First-principles data

crystal	system	method	remark	mean H2O uptake energy per molecule, relative to the adsorbate-free film (negative if downhill) [eV]
unsupported 8-cation-layer (011) slab cleaved from ferroelectric o-HfO2 (Pca21)	polar along c, each face carrying 2 H2O per 37 Å² surface cell	PBEsol on r2SCAN+rVV10 geometries	the same calculation in r2SCAN+rVV10 missed its lab check; includes the effect of the field from its faces' net charge; the bare film is only metastable	-1.651